CIn₂S (space group I4̄2d) | DFT-LDA | calculated energy band gap 0.89 eV
C₄V₃W (space group P6̄m2) | HSE | calculated energy band gap 0.00 eV
Sr2HfO4 (space group Pbam), -3% biaxial strain in the (001) plane | N12-SX | calculated energy band gap 5.21 eV
GaAl4As4Sb (space group Imm2), on the lattice of InAl4As4Sb | DD-r²SCANH | calculated energy band gap 1.80 eV
I₆LiRbTe (space group P312) | HISS | calculated energy band gap 2.94 eV
AlPd₂Ta (space group P4/mmm), (001) in-plane biaxial strain of +2% | HISS+SOC | calculated energy band gap 0.00 eV
Be2Zn2TeSe3 (space group Pm) | GW (G₀W₀@PBE) | calculated energy band gap 2.53 eV
ordered Sb₂S₀.₅Se₂.₅ (space group C2/m) | r²SCAN+D3(BJ) | calculated energy band gap 0.00 eV
BrSbSe (space group P3m1), keeping the SbSeCl lattice | HSE06+D3(BJ) | calculated energy band gap 1.07 eV; vs lab value: unstrained BrSbSe (SbSI type, Pnma): band gap 1.84 eV
AuCu₅Pt₂ (space group I4/mmm) | DFT-LDA | calculated energy band gap 0.00 eV
Co₃Mn (space group Pm3̄m) | HSE | calculated energy band gap 0.00 eV
KLiMgSe₂ (space group I4̄m2) | evGW0@r²SCAN | calculated energy band gap 4.43 eV
Ga₂S₂Se (space group Cc) | HSE | calculated energy band gap 2.79 eV
Cu₂Nb (space group P6/mmm) | r²SCAN | calculated energy band gap 0.00 eV
Al₃AsGaN₃ (space group Cm), P = 2 GPa | r²SCAN | calculated energy band gap 0.00 eV
zinc-blende AlAs (space group F-43m), +2% biaxial strain in the (111) plane, other dimensions held | DSH | calculated energy band gap 2.26 eV; vs lab value: unstrained AlAs (F-43m): band gap 2.17 eV (300 K, indirect)